Within DFT-r2SCAN, hydrogen interstitial (H_i) in amorphous In-Ga oxide with In:Ga = 2:1 (sample #5 (180 atoms), Fermi level at the CBM, relative to ½H2) (remark: a learned potential made the glass; the activation energy is too high, to judge by measurements) is found to have a formation plus migration energy for long-range diffusion, from the lowest-energy site, charge state +1 of -0.14 eV.
Within harmonic transition-state theory on RPBE//rev-vdW-DF2, the reaction N2H4* → 2 NH2* on Ru(10-15) precovered with 5.9 C2H5 per nm² (1.35 nm² cell) (remark: the layer has a lower arrangement that the search missed; the layer rearranges into a higher form than its reference, and a lower one may exist; the search may have missed a lower arrangement of the layer) is found to have a log10 of the reverse rate constant in s⁻¹ at 300 °C, per site at unit coverages of -9.3.
Within DFT-PBEsol, amorphous Ru72Si18N10 (melt-quenched) (remark: a learned potential made the glass) is found to have a shortest N–N nearest-neighbor distance of 2.48 angstrom, a shortest N–Si distance of 1.75 angstrom, a shortest N–Ru distance of 1.87 angstrom, a shortest Si–Si nearest-neighbor distance of 2.49 angstrom, a shortest Si–Ru distance of 2.28 angstrom and a shortest Ru–Ru nearest-neighbor distance of 2.38 angstrom.
Within r2SCAN on HSE06 geometries, C on O's site next to Hf on Zr's site in monoclinic ZrO2 (P21/c) (charge +1, spin 1/2, on the O site with 3 Zr at a mean 2.09 Å, about C1 symmetry, nucleus: Zr with 7 O at 2.07 to 2.25 Å, 3.06 Å from the atom with the most spin) is found to have a CQ(⁹¹Zr) of -35.0 MHz and a Voronoi spin population of the atom of 0.012 electrons.
Within r2SCAN+rVV10 on r2SCAN geometries, the recoil ejection of C from the surface of diamond(111), with one H on each top C atom (outward normal recoil of C (4 C-C surface bonds, depth 1.59 Å below the top atom), cell area 0.88 nm², 0 K) (remark: the same calculation in r2SCAN missed its lab check on differences between elements' cohesive energies) is found to have an energy required to fully detach neutral C without re-optimisation of any atomic positions of 15.32 eV.
A Cr-for-Mg substitution in cubic ordered Mg0.125Zn0.875Se (F-43m) (ordered phase of the alloy) was studied in DFT-r2SCAN, where its N_unpaired (q = +2) equals 2, its N_unpaired (q = +1) equals 3, its N_unpaired (q = 0) equals 4, its N_unpaired (q = -1) equals 5, its local magnetic moment on the Cr atom in charge state +2, within its PAW sphere equals 2.40 Bohr magnetons and its local magnetic moment on the Cr atom in charge state +1, within its PAW sphere equals 2.91 Bohr magnetons.
A freestanding [110]-oriented nanowire, 0.43 nm in diameter, of cubic Mo3Si (Pm-3n) (7 atoms per unit cell, composition Mo5Si2) was studied in DFT-r2SCAN (remark: not checked against measurements; magnetic here, unlike the bulk, perhaps spuriously), where its energy ΔE above the bulk crystal at T = 0 K with diamond-phase Si as the reservoir for atoms in excess of stoichiometry equals 2.450 eV atom⁻¹ and its 0 K surface excess energy per nominal area with a diamond-cubic silicon reservoir for off-stoichiometric atoms equals 2.92 J/m².
An Al interstitial in zircon (ZrSiO4) was studied in r2SCAN with HSE06 band edges (remark: a lower state may be missing; such peaks were too low in GaN), where its free-to-bound emission peak (radiative hole capture, initial q = +1) equals 2.26 eV.